First-principles data

- GaN(10-10), with one F on each top Ga and one H on each top N, after adsorbing 4.1 HF per nm², 0.99 nm² cell: r2SCAN+rVV10 (remark: a rebuilt layer, which a real surface needn't reach; from a provisional projection) mean H-N ICOHP for added H bonded to 1 N -9.31 eV, mean H-N bond order (ICOBI) for added H bonded to 1 N 0.83